DFT results

HSE06 run on HfSiO4 (I41/amd), La on Hf's site next to interstitial H, charge +1, spin 1/2, about C1 symmetry, nucleus: O with 1 Si at 1.66 Å and 2 Hf at 2.19 to 2.30 Å, 2.24 Å from the atom with the most spin (remark: the defect's images may have set the spin's place) finished: ¹⁷O principal hyperfine coupling constant (smallest in magnitude) = 2.96 MHz, ¹⁷O principal hyperfine coupling constant (middle by magnitude) = 4.42 MHz, ¹⁷O A-tensor eigenvalue of largest magnitude = -174 MHz, core-polarization contribution to the ¹⁷O isotropic hyperfine coupling constant = 50.0 MHz